Compound	Space group	Theory	Bulk modulus [GPa]
PtInSn	F-43m	DFT-r2SCAN	108
MgCd4Te5	I-4m2	DFT-r2SCAN	40